When CuInS$_{2}$(110) on a Si(110) substrate is calculated with r2SCAN+rVV10 with HSE06 band edges (remark: this method missed its lab check), the conduction band lineup (CuInS$_{2}$ measured from Si) is -0.46 eV.
We ran r2SCAN+rVV10 on F-43m AlSb(110) on I-42d CuAlTe2(110) (remark: this method missed its lab check) and found that its conduction band lineup (AlSb measured from CuAlTe$_{2}$) is -0.21 eV.